DFT results

## vanadium gallium lead silicide V8Ga2PbSi (I4/mmm)
BLYP results
remark: doubtful: it includes the strain energy of another functional's geometry
excess enthalpy over a mechanical mixture of P4/mmm V4GaPb and P4/mmm V4GaSi: 52.67 meV/atom